cesium thorium chloride Cs2ThCl6 (Fm-3m); r2SCAN+rVV10, under hydrostatic pressure; bulk modulus from hydrostatic compression: 14 GPa
potassium beryllium antimonide KBeSb (P-6m2); r2SCAN, under hydrostatic pressure; bulk modulus from hydrostatic compression: 31 GPa
Se6Br2 (C2); r2SCAN+rVV10, under hydrostatic pressure; bulk modulus from hydrostatic compression: 12 GPa
KBr3 (potassium tribromide) (Pnnm); r2SCAN+rVV10, under hydrostatic pressure; bulk modulus from hydrostatic compression: 12 GPa